Simulation summary

ReNiSn (F-43m) was studied in PBEsol, where its D_calc equals 12.08 g/cc, its nearest-neighbor distance averaged over all atoms equals 2.532 angstrom, its unit-cell parameter a equals 5.848 angstrom and its Re-site bond length averaged over the 4 nearest neighbours equals 2.532 angstrom.